compound  symmetry  system  method  near-Fermi-level density of states (DOS, window half-width ≈ 0.4 eV) [states/eV per atom]
TiNb₂Si₂  P4/mbm  In_Si, 1 out of 12  DFT (PBEsol)  0.375